First-principles data

We ran r2SCAN meta-GGA on ordered MgSe0.5Te0.5 (space group P3m1) (shear strain of +2.25% between the [0001] and [1-100] directions) and found that its lowest q = 0 optical phonon frequency ν_opt (minus sign if imaginary) is 50.79 1/cm, its average κ_L at 300 K is 12.34 W/m-K, its κ_L (⊥ c, 300 K) is 13.18 W/m-K, its κ_ph ∥ c at 300 K is 10.66 W/m-K and its κ_l,avg (300 K, no isotope scattering) is 13.07 W/m-K. When chalcopyrite CuAlSe2 (space group I-42d) (+2.25% uniaxial strain along [110], other dimensions held) is calculated with r2SCAN meta-GGA, the lowest q = 0 optical phonon frequency ν_opt (minus sign if imaginary) is 64.10 1/cm. When Ca1 H6 Lu1 Na1 (space group P-6) (pressurized to 2.5 GPa) is calculated with HSE06 hybrid DFT, the lowest q = 0 optical phonon frequency ν_opt (minus sign if imaginary) is 52.59 1/cm. When Mn1 Ni1 Pt1 Sc1 (space group F-43m) is calculated with HSE06 hybrid DFT, the lowest q = 0 optical phonon frequency ν_opt (minus sign if imaginary) is 124.9 1/cm. When MgTaPd6 (space group P4/mmm) is calculated with EAM (force field), the lowest q = 0 optical phonon frequency ν_opt (minus sign if imaginary) is 83.10 1/cm. We ran DFT (PBEsol) on BSiPN4 (space group R3) and found that its lowest q = 0 optical phonon frequency ν_opt (minus sign if imaginary) is 190.1 1/cm, its average electronic part of the relative permittivity is 3.803, its long-wavelength refractive index n_∞ averaged over polarisation directions is 1.950 and its optical anisotropy Δn (n_e − n_o) is -0.011. We ran DFT (PBEsol) on O6 Pd1 Pt2 Sr1 (space group Cmmm) (+3% (100) biaxial strain) and found that its lowest q = 0 optical phonon frequency ν_opt (minus sign if imaginary) is 104.8 1/cm. We ran DFT (PBEsol) on Ba2 Bi1 K1 O1 (space group P4/mmm) and found that its lowest q = 0 optical phonon frequency ν_opt (minus sign if imaginary) is 32.95 1/cm.